Calculated properties

crystal  system  functional  N–H bond length [Å]  bond length d(N-N) [Å]  N(adsorbate)-Si(surface) bond distance [Å]  height above the topmost non-hydrogen atom of the adsorbate-free surface [Å]
SiO<sub>2</sub>(101) (α-cristobalite, 4.9 F nm⁻²)  N atom (bonded to 2 H and N, and to Si of the surface) of intact adsorbed N2H4, coverage 0.61 per nm²  r2SCAN+rVV10  1.02  1.44  2.12  0.5